Simulation summary

Compound  Case  Theory  Remark  Result
O vacancy with added N near the amorphous Al2O3/amorphous InGaZn4O7 interface  depth in a-Al2O3 = 0.2 Å, relative to interface 1  r2SCAN meta-GGA  one site in one model; a metastable level in HSE06; the glass itself may hold the carrier; the same calculation in HSE06 missed its lab check  ε(+1/0) − E_VBM, a-InGaZn4O7 0.16 eV; ε(0/-1) − E_VBM, a-InGaZn4O7 0.52 eV
O vacancy near the amorphous HfO2/amorphous InGaZn4O7 interface  distance to interface 1 = 4.0 Å, in a-InGaZn4O7, nearest neighbors 1 × In, 3 × Zn  HSE06 hybrid DFT  one site in one model; a metastable level; the glass itself may hold the carrier; not converged with the cell's size; this method missed its lab check  ε(+1/0) − E_VBM, a-InGaZn4O7 2.05 eV; thermodynamic transition level (+1/0), energy below the conduction band minimum of amorphous InGaZn4O7 0.42 eV; ε(+1/0) − E_VBM, a-HfO2 1.75 eV; thermodynamic transition level (+1/0), energy below the conduction band minimum of amorphous HfO2 3.81 eV